Within r2SCAN, gold diffusion via vacancies in RuTi (space group #221) (on the Ru sublattice, in a pair with one Ru vacancy) (remark: not checked against measurements; an upper bound; activation energies built on it missed their lab check) is found to have an Em (3D) of 4.18 eV and a highest transition-state energy among the impurity hops, referenced to the ground-state impurity–vacancy complex of 4.07 eV.

Within r2SCAN, K migration by the vacancy mechanism in Ti2AlN (space group P63/mmc) (on Al's site, paired with a vacancy of Al) (remark: not checked against measurements; activation energies built on it missed their lab check) is found to have a migration barrier within the (001) plane of 1.24 eV and a highest transition-state energy among the impurity hops, referenced to the ground-state impurity–vacancy complex of 1.24 eV.

V migration by the interstitial mechanism in NiSi (space group Pnma) (axes b < a < c) was studied in PBEsol on r²SCAN geometries (remark: not checked against measurements), where its migration barrier Em (∥ [010]) equals 2.43 eV, its upper bound on Em for in-plane migration in (001) equals 2.71 eV, its upper limit on the migration energy for diffusion in all three dimensions equals 2.80 eV, its solution energy at the highest saddle point, relative to bulk V equals 4.31 eV, its relative energy of the true interstitial configuration, referenced to the most stable configuration with the atom on a host site equals 1.85 eV and its migration barrier for purely interstitial diffusion, without occupying a host lattice site equals 0.86 eV.

Chromium diffusion via vacancies in gold (Au) (space group #225) (on the Au sublattice, in a pair with one Au vacancy) was studied in optB86b-vdW on r²SCAN geometries (remark: not checked against measurements), where its Em (3D) equals 0.92 eV, its highest transition-state energy among the impurity hops, referenced to the ground-state impurity–vacancy complex equals 0.92 eV and its binding energy of the solute–vacancy pair (positive values mean binding) equals 0.02 eV.

Within r2SCAN, osmium interstitial migration in Ta₄N₅ (space group #87) (remark: not checked against measurements) is found to have a migration barrier Em (∥ [001]) of 3.84 eV, an upper limit on the migration energy for diffusion in all three dimensions of 4.14 eV and a solution energy at the highest saddle point, relative to bulk Os of 8.68 eV.

Within RPBE on r²SCAN geometries, Rh migration by the interstitial mechanism in Hf (space group P63/mmc) (remark: not checked against measurements; activation energies built on it missed their lab check) is found to have a migration barrier Em (∥ [010]) of 0.17 eV, a migration barrier within the (001) plane of 0.17 eV and an Em (3D) of 0.24 eV.

Within PBEsol, V_B-mediated La_B diffusion in cubic boron monoarsenide (path: the lowest for long-range travel, charge -3) (remark: not checked against measurements) is found to have a migration barrier of 2.66 eV, a pressure derivative of the migration barrier, dE_m/dP of -1.7 Å3, a lowest slope of migration energy vs. tensile biaxial strain in the (001) plane among hop orientations of -14 meV/%, a dE_m/dε for in-plane biaxial strain, (001) plane (ε > 0 in tension, max. over orientations) of 76 meV/%, a lower limit over orientations of the slope of hopping barrier versus tensile strain, uniaxial loading along [110] of -32 meV/% and a maximum strain derivative of the migration barrier over orientations, uniaxial stress along [110] (tensile strain positive) of 52 meV/%.

vacancy diffusion on the O sublattice along the (210) twin boundary of monoclinic HfO₂ (defect charge +2) was studied in r2SCAN (remark: this method missed its lab check; no finite-size charge correction; the two grains differ in potential), where its ΔEm ([001]) equals 1.02 eV, its migration energy barrier for the in-plane direction perpendicular to [001] equals 1.79 eV and its lowest activation energy for migration along the boundary minus that in the bulk equals 0.21 eV.

Within r2SCAN, diffusion of the pair of substitutional Al and a vacancy on Si sites along the (211) twin boundary in C11b MoSi2 (remark: not checked against measurements) is found to have a ΔEm ([1-20]) of 1.69 eV, a ΔEm ([21-5]) of 1.69 eV and a lowest activation energy for migration along the boundary minus that in the bulk of 1.09 eV.

Lanthanum diffusion via vacancies in titanium(III) nitride (TiN) (space group #225) (on the Ti sublattice, in a pair with one Ti vacancy) was studied in optB86b-vdW on r²SCAN geometries (remark: not checked against measurements; activation energies built on it missed their lab check), where its Em (3D) equals 3.48 eV and its highest transition-state energy among the impurity hops, referenced to the ground-state impurity–vacancy complex equals 2.27 eV.

Within r2SCAN, platinum diffusion via vacancies in iridium monosilicide (IrSi) (space group #62) (Si sublattice, paired with V_Si, lattice parameters b < a < c) (remark: not checked against measurements; an upper bound; activation energies built on it missed their lab check) is found to have a migration barrier Em (∥ [010]) of 0.79 eV, an upper limit on the migration energy for diffusion in all three dimensions of 1.98 eV and a highest transition-state energy among the impurity hops, referenced to the ground-state impurity–vacancy complex of 0.25 eV.

diffusion of the pair of substitutional Cu and a vacancy on Al sites along the Σ5 (210)[001] symmetric tilt grain boundary in L12 Al3Sc was studied in r2SCAN (remark: not checked against measurements), where its ΔEm ([001]) equals 0.91 eV, its ΔEm ([1-20]) equals 1.58 eV, its lowest activation energy for migration along the boundary minus that in the bulk equals -0.24 eV and its migration barrier in the easiest direction minus the bulk's, plus the segregation energy equals -1.75 eV.

Within PBEsol on r²SCAN geometries, silver diffusion via vacancies in ruthenium monosilicide (RuSi) (space group #221) (on the Si sublattice, in a pair with one Si vacancy) (remark: not checked against measurements; activation energies built on it missed their lab check) is found to have an Em (3D) of 2.45 eV and a highest transition-state energy among the impurity hops, referenced to the ground-state impurity–vacancy complex of 2.45 eV.

diffusion of the pair of substitutional F and a vacancy on N sites in bulk WC-type TaN was studied in RPBE (remark: not checked against measurements), where its migration energy equals 3.42 eV.

Within r2SCAN, gold diffusion via vacancies in zirconium(IV) carbide (ZrC) (space group #225) (on the C sublattice, in a pair with one C vacancy) (remark: not checked against measurements; activation energies built on it missed their lab check) is found to have an Em (3D) of 3.56 eV and a highest transition-state energy among the impurity hops, referenced to the ground-state impurity–vacancy complex of 2.27 eV.

Within r2SCAN, Ge migration by the vacancy mechanism in ZrB2 (space group P6/mmm) (on Zr's site, paired with a vacancy of Zr) (remark: not checked against measurements; activation energies built on it missed their lab check) is found to have a migration barrier within the (001) plane of 4.50 eV, an upper limit on the migration energy for diffusion in all three dimensions of 8.45 eV and a highest transition-state energy among the impurity hops, referenced to the ground-state impurity–vacancy complex of 4.50 eV.

Within r2SCAN, rhodium diffusion via vacancies in molybdenum monocarbide (MoC) (space group #187) (on the C sublattice, in a pair with one C vacancy) (remark: not checked against measurements; an upper bound; activation energies built on it missed their lab check) is found to have a migration barrier within the (001) plane of 2.96 eV, an upper limit on the migration energy for diffusion in all three dimensions of 4.51 eV and a highest transition-state energy among the impurity hops, referenced to the ground-state impurity–vacancy complex of 1.21 eV.

Beryllium diffusion via vacancies in tungsten monocarbide (WC) (space group #187) (on the W sublattice, in a pair with one W vacancy) was studied in RPBE on r²SCAN geometries (remark: not checked against measurements; activation energies built on it missed their lab check), where its migration barrier within the (001) plane equals 3.33 eV, its upper limit on the migration energy for diffusion in all three dimensions equals 3.99 eV and its highest transition-state energy among the impurity hops, referenced to the ground-state impurity–vacancy complex equals 0.73 eV.

Ti migration by the vacancy mechanism in Ta2AlC (space group P63/mmc) (starting from Ti on Al's site and a vacancy of Al, whose lowest pair has Ti moved to Ta's site) was studied in r2SCAN (remark: not checked against measurements; activation energies built on it missed their lab check), where its migration barrier within the (001) plane equals 1.42 eV and its highest transition-state energy among the impurity hops, referenced to the ground-state impurity–vacancy complex equals 1.42 eV.

Palladium interstitial migration in TiTaN₂ (space group #141) (chemically ordered alloy) was studied in PBEsol on r²SCAN geometries (remark: not checked against measurements), where its migration barrier Em (∥ [010]) equals 0.76 eV, its Em (3D) equals 0.97 eV and its solution energy at the highest saddle point, relative to bulk Pd equals 9.82 eV.

Sc migration by the vacancy mechanism in Rh (space group Fm-3m) (on Rh's site, paired with a vacancy of Rh) was studied in r2SCAN (remark: not checked against measurements), where its Em (3D) equals 1.79 eV, its highest transition-state energy among the impurity hops, referenced to the ground-state impurity–vacancy complex equals 0.70 eV and its binding energy of the solute–vacancy pair (positive values mean binding) equals 0.12 eV.

boundary diffusion of interstitial H along the [1-10]-axis Σ3 (112) symmetric tilt grain boundary in CsCl-type RuAl was studied in r2SCAN (remark: not checked against measurements), where its ΔEm ([1-10]) equals 0.47 eV, its ΔEm ([11-1]) equals 0.51 eV, its lowest activation energy for migration along the boundary minus that in the bulk equals 0.27 eV and its migration barrier in the easiest direction minus the bulk's, plus the segregation energy equals -0.01 eV.

Ca migration by the vacancy mechanism in Ni2Al3 (space group P-3m1) (on Ni's site, paired with a vacancy of Ni) was studied in RPBE on r²SCAN geometries (remark: not checked against measurements; an upper bound; activation energies built on it missed their lab check), where its migration barrier within the (001) plane equals 3.14 eV, its upper limit on the migration energy for diffusion in all three dimensions equals 3.42 eV and its highest transition-state energy among the impurity hops, referenced to the ground-state impurity–vacancy complex equals 2.78 eV.

Li migration by the interstitial mechanism in Ta4N3 (space group I4/mmm) (vacancy-ordered rock-salt structure) was studied in r2SCAN (remark: not checked against measurements; the ideal crystal is unstable in this method), where its migration barrier within the (001) plane equals 1.48 eV, its Em (3D) equals 2.28 eV and its solution energy at the highest saddle point, relative to bulk Li equals 5.44 eV.